1. Pd3PtNi4Ge2Ti2 (No. 107): DFT-PBEsol E_form -0.4 eV/atom
2. Au3Sn3BiSb2 (P1): SCAN (remark: doubtful: it includes the strain energy of another functional's geometry) E_form -0.1 eV/atom
3. MgAg2GeS4 (Pmn21): revTPSS (remark: doubtful: it includes the strain energy of another functional's geometry) E_form -0.5 eV/atom
4. CoNiCu3Al5 (No. 99): r²SCAN+rVV10 E_form -0.4 eV/atom
5. GaAl2N3 (No. 157): SCAN (remark: doubtful: it includes the strain energy of another functional's geometry) E_form -1.3 eV/atom
6. Sb2Te3 (P-3m1): rVV10 E_form -0.1 eV/atom; vs observed: Sb2Te3 (rhombohedral, R-3m): formation enthalpy -56.5 kJ/mol (298 K)
7. Au2GaSb (I-42d): DFT-PBEsol E_form 0.0 eV/atom
8. SrCaScCuO6 (No. 216): DFT-r2SCAN E_form -2.3 eV/atom